Within GGA-PBEsol, a neutral vacancy on the Am sublattice (V_Am) in americium oxybromide (P4/nmm) (supercell of 24 atoms) is found to have a total spin magnetic moment of the cell of 39 μ_B and a highest spin magnetic moment among all atomic sites of 5.127 μ_B.
Within rVV10, a neutral vacancy on the Cd sublattice (V_Cd) (site 1 of 6) in ordered CdSe0.5Te0.5 (Pmm2) (supercell of 24 atoms) (remark: doubtful) is found to have a total spin magnetic moment of the cell of 0.323 μ_B and a highest spin magnetic moment among all atomic sites of 0.041 μ_B.
Within r²SCAN, a neutral P vacancy (site 5 of 7) in Ga4B3P7 (Cm) (42-atom cell) is found to have a total spin magnetic moment of the cell of 1 μ_B and a highest spin magnetic moment among all atomic sites of 0.334 μ_B.
Hf at the Ag position (Hf_Ag) (4-fold site) in Ag6SiSO8 (I4_1/amd) (1 of 12 replaced) was studied in GGA-PBEsol (remark: doubtful), where its total spin magnetic moment of the cell equals 0.452 μ_B and its highest spin magnetic moment among all atomic sites equals 0.026 μ_B.
Within r²SCAN, Ni at the Al position (Ni_Al) in rhombohedral perovskite lanthanum aluminate (7.14% Ni-doped) is found to have a total spin magnetic moment of the cell of 1 μ_B and a highest spin magnetic moment among all atomic sites of 0.970 μ_B.
Pd at the Ni position (Pd_Ni) in Ga2NiCo2IrFe2 (P-4m2) (1 of 4 replaced) was studied in r²SCAN (remark: doubtful), where its total spin magnetic moment of the cell equals 41.38 μ_B.
Within GGA-PBEsol, Au at the Ge position (Au_Ge) in pyrite-type GeN2 (1 of 8 replaced) (remark: doubtful) is found to have a total spin magnetic moment of the cell of 0.335 μ_B and a highest spin magnetic moment among all atomic sites of 0.115 μ_B.
A neutral Si vacancy (site 2 of 5) in SnSi11 (P31m) (36-atom cell) was studied in GGA-PBEsol (remark: doubtful), where its total spin magnetic moment of the cell equals 0.152 μ_B and its highest spin magnetic moment among all atomic sites equals 0.015 μ_B.
Within GGA-PBEsol, Nb substituting for In in chalcopyrite CuInS2 (I-42d) (1 in 8) is found to have a total spin magnetic moment of the cell of 1.921 μ_B and a highest spin magnetic moment among all atomic sites of 1.013 μ_B.
Within DD-RSH-CAM, vanadium at the Cd position in hexagonal cadmium selenide (1 of 18 replaced) is found to have a total spin magnetic moment of the cell of 3 μ_B and a highest spin magnetic moment among all atomic sites of 2.083 μ_B.
Sb at the Te position (Sb_Te) (site 1 of 2) in Zn3Mg3Se4Te2 (P3m1) (1 of 6 replaced) was studied in r²SCAN+D4 (remark: doubtful: the moment doesn't fit the electron count, so bands are partly filled on this k-mesh), where its total spin magnetic moment of the cell equals 0.556 μ_B and its highest spin magnetic moment among all atomic sites equals 0.120 μ_B.
Ag at the Mo position (Ag_Mo) in tetragonal barium molybdate (1 of 4 replaced) was studied in PBEsol+SOC, where its total spin magnetic moment of the cell equals 2.991 μ_B, its highest spin magnetic moment among all atomic sites equals 0.553 μ_B and its largest single-atom μ_orb (magnitude) equals 0.009 μ_B.
Neutral antisite Cu on the Fe sublattice (Cu_Fe) in iron copper oxide (FeCuO3) (R-3) (supercell of 40 atoms) was studied in r²SCAN (remark: not the ground state; doubtful), where its total spin magnetic moment of the cell equals 19 μ_B.
Within GGA-PBEsol, As at the P position (As_P) in Fe2BaP2O8 (R-3) (1 of 8 replaced) is found to have a total spin magnetic moment of the cell of 32 μ_B and a highest spin magnetic moment among all atomic sites of 3.491 μ_B.
Ag at the Mg position (Ag_Mg) in barium magnesium hydride (Ba2MgH6) (Fm-3m) (1 of 8 replaced) was studied in r²SCAN+D3(BJ)-ATM, where its total spin magnetic moment of the cell equals 1 μ_B and its highest spin magnetic moment among all atomic sites equals 0.263 μ_B.
Mo substituting for In in YInO3 (P63cm) (1 in 6) was studied in TASK, where its total spin magnetic moment of the cell equals 1 μ_B and its highest spin magnetic moment among all atomic sites equals 0.869 μ_B.
Nb substituting for Ca in cubic CaSiO3 perovskite (Pm-3m) (1 in 8) was studied in mBEEF, where its total spin magnetic moment of the cell equals 2.926 μ_B and its highest spin magnetic moment among all atomic sites equals 2.252 μ_B.
Within GGA-PBEsol, Cd at the B position (Cd_B) in copper(I) tetracyanoborate (P-43m) (1 of 4 replaced) is found to have a total spin magnetic moment of the cell of 1 μ_B and a highest spin magnetic moment among all atomic sites of 0.189 μ_B.
Sb at the Te position (Sb_Te) in KTeOF3 (P2_1) (1 of 4 replaced) was studied in TASK, where its total spin magnetic moment of the cell equals 1 μ_B and its highest spin magnetic moment among all atomic sites equals 0.332 μ_B.
Within r²SCAN, vanadium at the Cr position in strontium chromate (I4_1/a) (25% V-doped) is found to have a total spin magnetic moment of the cell of 1 μ_B and a highest spin magnetic moment among all atomic sites of 0.214 μ_B.
Within r²SCAN, a neutral vacancy on the Ru sublattice (V_Ru) in sodium strontium ruthenium oxide (NaSr2RuO6) (P2_1/c) (supercell of 40 atoms) is found to have a total spin magnetic moment of the cell of 4 μ_B.
Ge substituting for As in BaZrAs2O8 (P-3) (1 in 6) was studied in optB86b-vdW, where its total spin magnetic moment of the cell equals 1 μ_B and its highest spin magnetic moment among all atomic sites equals 0.438 μ_B.
Ti at the Al position (Ti_Al) in chalcopyrite copper aluminum disulfide (I-42d) (1 of 8 replaced) was studied in GGA-PBEsol, where its total spin magnetic moment of the cell equals 1 μ_B and its highest spin magnetic moment among all atomic sites equals 0.753 μ_B.
Pt at the Al position (Pt_Al) in 3R-copper aluminum oxide (1 of 16 replaced) was studied in r²SCAN+rVV10, where its total spin magnetic moment of the cell equals 1 μ_B and its highest spin magnetic moment among all atomic sites equals 0.584 μ_B.
Within r²SCAN+rVV10, Ca substituting for Na in CsNa2H3 (Immm) (1 in 18) is found to have a total spin magnetic moment of the cell of 1 μ_B and a highest spin magnetic moment among all atomic sites of 0.079 μ_B.
Al substituting for Sn in Ba2TiSnO6 (Fm-3m) (1 in 4) was studied in MGGAC (remark: doubtful), where its total spin magnetic moment of the cell equals 0.331 μ_B and its highest spin magnetic moment among all atomic sites equals 0.025 μ_B.
Within r²SCAN+rVV10, Mn substituting for Hg in zinc-blende HgSe (F-43m) (1 in 16) is found to have a total spin magnetic moment of the cell of 4.926 μ_B and a highest spin magnetic moment among all atomic sites of 4.379 μ_B.
Within GGA-PBEsol, Zr at the Ta position (Zr_Ta) in sodium bismuth tantalum oxide (NaBi2TaO6) (R3) (1 of 4 replaced) is found to have a total spin magnetic moment of the cell of 1 μ_B and a highest spin magnetic moment among all atomic sites of 0.152 μ_B.
Li at the Mg position (Li_Mg) (site 1 of 3) in ordered Mg0.75Zn0.25O (Cm) (1 of 12 replaced) was studied in r²SCAN, where its total spin magnetic moment of the cell equals 1 μ_B and its highest spin magnetic moment among all atomic sites equals 0.164 μ_B.
Se at the Br position (Se_Br) in indium tin vanadium bromide (InSnVBr6) (P312) (1 of 18 replaced) was studied in GGA-PBEsol, where its total spin magnetic moment of the cell equals 5 μ_B and its highest spin magnetic moment among all atomic sites equals 1.964 μ_B.
As at the S position (As_S) (next to 1 Cr, 2 Ga and 1 Mg) in magnesium chromium gallium sulfide (MgCrGaS4) (Imma) (1 of 16 replaced) was studied in GGA-PBEsol (remark: doubtful), where its total spin magnetic moment of the cell equals 11 μ_B.
Within mTASK, P substituting for S (1-fold site) in BiSbOS2 (P4/nmm) (25% P) (remark: doubtful: the moment doesn't fit the electron count, so bands are partly filled on this k-mesh) is found to have a total spin magnetic moment of the cell of 0.679 μ_B and a highest spin magnetic moment among all atomic sites of 0.252 μ_B.